{"formula": "BiSbSe4", "sg": "P-1, no. 2", "xc": "MS-PBEl", "remark": "doubtful: it includes the strain energy of another functional's geometry", "excess enthalpy over a mechanical mixture of C2/m SbSe2 and C2/m BiSe2 [meV atom⁻¹]": 1.230}